Calculated properties

A-type La2O3, H interstitial next to Ge replacing La (H_i–Ge_La), charge +1, spin 1/2, about Cs symmetry, nucleus: La with 7 O at 2.33 to 2.75 Å and 1 H at 2.88 Å, 4.03 Å from the atom with the most spin, mean of 2 alike | HSE (remark: this charge is never the stable one; the isotropic part lacks core polarization) | isotropic part of the ¹³⁹La hyperfine tensor: 13.8 MHz | lanthanum-139 axial hyperfine parameter b (with A∥ = a + 2b): 1.37 MHz